According to optB88-vdW, VMoS4 [Amm2] has a calculated energy gap of 0.00 eV.

At the DFT-PBEsol level, hexagonal ordered Mg0.5Zn0.5I [P63/mmc] (lattice fixed to that of MgHgI2) (remark: without LO-TO splitting) shows a highest-frequency Γ mode without LO–TO splitting of 295 cm^-1.

According to r2SCAN+rVV10, tetragonal SnTe2 [I4/mmm] has a cell volume per atom of 31.5 Å^3/atom.

At the DFT-HSE06 level, HfZr3In2 [P-3m1] shows an electronic DOS in a window of about ±0.2 eV centered on the Fermi energy of 0.847 states/eV per atom.

At the SG4 level, orthorhombic CdPb2S3 [Immm] ((001)-plane biaxial strain: +4.5%) shows a strain energy of 30.78 meV atom⁻¹ and an average in-plane stress (tensile positive) of 4.522 GPa.

At the DFT (LDA) level, tetragonal CrMoVW [P4mm] (remark: doubtful: it includes the strain energy of another functional's geometry) shows a ΔE_mix vs. P4mm WMo2Cr and P4mm WV2Cr of -43.30 meV atom⁻¹.

At the DFT-PBEsol level, La2RuPd [P4/mmm] (remark: without LO-TO splitting) shows a highest-frequency Γ mode without LO–TO splitting of 149 cm^-1.

According to HSEsol+SOC, rhombohedral Ag2AuMg4 [R-3m] has a calculated energy gap of 0.00 eV.